First-principles data

DFT (LDA) run on ordered Zn0.75Cd0.25AsP (P1) finished: directional harmonic mean hole mass ⟨1/mh*⟩⁻¹ = 0.209 m₀, mixing energy relative to CdAsP and ZnAsP in the I212121 structure = 6.118 meV/atom
r2SCAN+D3(BJ) run on MgCdZnSe2S (P1) finished: directional harmonic mean hole mass ⟨1/mh*⟩⁻¹ = 0.412 m₀
TM run on SnZr3SSe7 (P3m1) finished: directional harmonic mean hole mass ⟨1/mh*⟩⁻¹ = 0.299 m₀
DFT (PBEsol) run on SrB2O4 (Cccm) finished: directional harmonic mean hole mass ⟨1/mh*⟩⁻¹ = 2.171 m₀, G_VRH = 56.34 GPa, isotropic Young's modulus in the Voigt–Reuss–Hill (VRH) scheme = 142.6 GPa, Poisson's ratio from the Hill-averaged bulk and shear moduli = 0.266, isotropic aggregate VP = 6.759 km/s
DFT (r2SCAN) run on KF3 (R-3m) (remark: doubtful) finished: directional harmonic mean hole mass ⟨1/mh*⟩⁻¹ = 5.530 m₀
DFT (LDA) run on ordered Mg0.2Cd0.4Hg0.4S (Imm2) finished: directional harmonic mean hole mass ⟨1/mh*⟩⁻¹ = 0.208 m₀
DFT (PBEsol) run on Be4CdTe5 (I-4m2) finished: directional harmonic mean hole mass ⟨1/mh*⟩⁻¹ = 0.313 m₀, G_VRH = 31.53 GPa, isotropic Young's modulus in the Voigt–Reuss–Hill (VRH) scheme = 79.61 GPa, elastic stiffness constant C11 = 102.9 GPa, elastic stiffness constant C12 = 21.34 GPa
DFT (LDA) run on Li3AuCl4 (R3m) finished: directional harmonic mean hole mass ⟨1/mh*⟩⁻¹ = 2.977 m₀
DFT (PBEsol) run on SrMg2PAs (P3m1) finished: directional harmonic mean hole mass ⟨1/mh*⟩⁻¹ = 0.289 m₀, G_VRH = 39.78 GPa, isotropic Young's modulus in the Voigt–Reuss–Hill (VRH) scheme = 95.79 GPa, elastic stiffness constant C11 = 107.4 GPa, elastic stiffness constant C12 = 32.87 GPa
DFT (r2SCAN) run on Li2HgSiSe3Te (Cm) finished: directional harmonic mean hole mass ⟨1/mh*⟩⁻¹ = 0.974 m₀, highest Γ-point phonon frequency of the simulation cell = 426.7 cm-1
DFT (LDA) run on Ga2S5 (C2/m) finished: directional harmonic mean hole mass ⟨1/mh*⟩⁻¹ = 0.825 m₀, highest Γ-point phonon frequency of the simulation cell = 417.7 cm-1
DFT (r2SCAN) run on Na2LiO3 (Cm) (remark: doubtful) finished: directional harmonic mean hole mass ⟨1/mh*⟩⁻¹ = 7.518 m₀